Computed values

Formula; Space group; Theory; Result
FeNbF₆; P-1, No. 2; r2SCAN+U; "Curie temperature 52 K; mean field temperature 80 K; Curie Weiss temperature -41 K; magnon bandwidth 43 meV; spin wave stiffness 55 meV Å²; exchange stiffness 0.58 pJ/m"
RhPd₆Pt; P4/mmm, No. 123; r²SCAN; "Curie temperature 443 K; mean field temperature 625 K; Curie Weiss temperature 508 K; magnon bandwidth 967 meV"
V₂OF₅; C2, No. 5; r2SCAN+U; "Curie temperature 36 K; mean field temperature 251 K; Curie Weiss temperature 204 K; magnon bandwidth 197 meV; spin wave stiffness 32 meV Å²; exchange stiffness 0.38 pJ/m"
K2Mn(PO4)2; P-3; r2SCAN+U; "Curie temperature 1.6 K; mean field temperature 2.8 K; Curie Weiss temperature 2.8 K; magnon bandwidth 0.72 meV; spin wave stiffness 1.2 meV Å²; exchange stiffness 0.01 pJ/m"
Mg₃Cr₂O₈; C222₁, No. 20; r2SCAN+U; "Curie temperature 85 K; mean field temperature 143 K; Curie Weiss temperature 143 K; magnon bandwidth 126 meV; spin wave stiffness 163 meV Å²; exchange stiffness 0.93 pJ/m"
K2MnU3O11; R-3c; r2SCAN+U; "Curie temperature 7.4 K; mean field temperature 10 K; Curie Weiss temperature 10 K; magnon bandwidth 2.1 meV; spin wave stiffness 7.1 meV Å²; exchange stiffness 0.06 pJ/m"
Cr(Se₂O₅)(SeO₄); Cc, No. 9; r²SCAN; "Curie temperature 12 K; mean field temperature 16 K; Curie Weiss temperature 16 K; magnon bandwidth 7.0 meV; spin wave stiffness 24 meV Å²; exchange stiffness 0.10 pJ/m"
Ca₂NiO₃Br; P4/nmm, No. 129; r²SCAN; "Curie temperature 212 K; mean field temperature 323 K; Curie Weiss temperature 323 K; magnon bandwidth 249 meV"